DFT results

crystal & system & method & remark & C 1s core-electron binding energy (CEBE) from the adsorbate-free substrate's vacuum level on a scale anchored to one measured line [eV] \\
\hline
amorphous SiO2 with 4.1 Si-CH3 per nm² & C atom (in C2H4O2; bonded to 3 H and C) of reacted acetic acid (turned into C3H7O2 (with CH3 from the slab, on Si)), coverage 0.69 per nm² & r2SCAN ΔSCF on r2SCAN+rVV10 geometries & its lab check passed, but had no case like this; one small patch, and a learned potential made the glass; other products may be lower & 289.59 \\